compound; space group; method; remark; top optical phonon [cm⁻¹]
NaUF6; R-3; PBEsol; without LO-TO splitting; 593
Gd6UO12; R-3; MACE-MPA-0 (machine-learned potential); without LO-TO splitting; 661
MgSc3Ni2; P4/mmm; PET-OMat-S (machine-learned potential); without LO-TO splitting; 269
C6H8B2Se4; P-1; rVV10; without LO-TO splitting; 3090
ordered Cd0.125Hg0.375Zn0.5Te; P3m1; SevenNet-0 (machine-learned potential); without LO-TO splitting; 160
Cd2ZnS2Te; P3m1; PET-OMat-S (machine-learned potential); without LO-TO splitting; 283
Pt3Ir2PdNi6; Pmm2; PET-OMat-S (machine-learned potential); without LO-TO splitting; 242
CsKIn2Pb2; P4mm; PET-MAD-S 1.6 (machine-learned potential); without LO-TO splitting; 134
MgY2HfO6; R-3; SevenNet-l3i5 (machine-learned potential); without LO-TO splitting; 656
Nb2GeAs3; P-4m2; PBEsol; without LO-TO splitting; 286
ordered Ti0.0625Zr0.9375; Pm-3m; PBEsol; without LO-TO splitting; 186
AgAu2Al3In; Amm2; PET-OMAD-S (machine-learned potential); without LO-TO splitting; 261
Mo2Ir3Zn; P4/mmm; MACE-MPA-0 (machine-learned potential); without LO-TO splitting; 218
Pd2C; I4/mcm; PBEsol; without LO-TO splitting; 262
Hf2Pb2C; R-3m; r2SCAN; without LO-TO splitting; 574
CuV4AlTe8; P-42m; PET-OMat-S (machine-learned potential); without LO-TO splitting; 284